Computed values

* hydroxylated rutile-phase SnO2(110) with 4.7 on-top OH and 4.7 bridging OH per square nanometre, C atom (in C2F3O2; bonded to 2 O and C) of the adsorbed product of the step OH* + CF3COOH → O2CCF3* + H2O, θ = 0.78 nm⁻²: r2SCAN ΔSCF on r2SCAN+rVV10 geometries (remark: not checked against measurements; the product may have lower forms) initial-state part of the C 1s shift (relative to C bonded to 2 O and C in gaseous CF3COOH) -0.38 eV